First-principles data

[DFT-PBEsol] La4Ti3O12 [R-3], Ta substituting for Ti (site 2 of 2), 1 in 6: substitution energy E_sub = 1.37 eV
[DFT-PBEsol] FePt3 [P4/mmm], Nb substituting for Fe, 1 in 8: substitution energy E_sub = -2.15 eV
[vdW-DF3-opt2] orthorhombic BaNb2O6 (barium metaniobate) [Pbam], Pb-on-Nb substitution, 1 in 8 (remark: doubtful: it includes the strain energy of another functional's geometry): substitution energy E_sub = 8.84 eV
[r²SCAN+D3(BJ)-ATM] monoclinic ordered Sn0.25Ge0.75O2 [C2], B-on-Ge substitution (site 2 of 2), 1 in 6 (remark: doubtful: it includes the strain energy of another functional's geometry): substitution energy E_sub = 0.63 eV
[DFT-HSE06] rhombohedral ordered Hf0.2Ti0.8C [R-3m], Zr-on-Hf substitution, 1 in 4: substitution energy E_sub = 0.19 eV
[PET-OMat-S+D3(BJ) (machine-learned potential)] epsilon-InSe [P-6m2], Cl substituting for Se (site 1 of 2), 1 in 16: substitution energy E_sub = -0.27 eV
[GAM] tetragonal HfRh4Zn2Al [P4/mmm], In-on-Al substitution, 1 in 4 (remark: doubtful: it includes the strain energy of another functional's geometry): substitution energy E_sub = 1.13 eV
[DFT-PBEsol] rhombohedral ScTi3Fe8 [R3m], Mo-on-Fe substitution (site 1 of 4), 1 in 24 (remark: doubtful): substitution energy E_sub = 0.88 eV
[DFT-PBEsol] rhombohedral Ti3TaC2N2 [R-3m], Nb-on-Ta substitution, 1 in 4: substitution energy E_sub = 0.18 eV
[r²SCAN+SOC] cubic CaMgScIn [F-43m], Cd-on-Mg substitution, 1 in 8 (remark: doubtful: it includes the strain energy of another functional's geometry): substitution energy E_sub = -0.55 eV
[optB86b-vdW] monoclinic Mg2HgSe3 [Cc], Tl-on-Hg substitution, 1 in 6 (remark: doubtful: it includes the strain energy of another functional's geometry): substitution energy E_sub = 0.36 eV
[AM05] trigonal Ni5AuCu2In4 [P3m1], Ag-on-Cu substitution (next to 3 Au, 5 In and 6 Ni), 1 in 6 (remark: doubtful: it includes the strain energy of another functional's geometry): substitution energy E_sub = 0.17 eV
[vdW-DF-C09] trigonal ordered In0.25Ga0.75As0.625Sb0.375 [P3m1], Sn-on-Sb substitution (next to 1 Ga and 3 In), 1 in 9 (remark: doubtful: it includes the strain energy of another functional's geometry): substitution energy E_sub = 0.28 eV
[r²SCAN+SOC] trigonal Zr2Ni3CuGa2 [P3m1], Sn-on-Ga substitution (next to 3 Cu and 3 Ni), 1 in 8 (remark: doubtful: it includes the strain energy of another functional's geometry): substitution energy E_sub = 0.45 eV
[SevenNet-l3i5 (machine-learned potential)] Th3P4-type La3Te4, Br-on-Te substitution, 1 in 16: substitution energy E_sub = -0.12 eV
[r²SCAN+D3(BJ)] trigonal HfNbSn2S8 [P3m1], Te-on-S substitution (site 7 of 8), 1 in 24 (remark: doubtful: the cells may differ in a second way, such as a distortion that only some of them made, so their differences needn't come from the stated change): substitution energy E_sub = 1.14 eV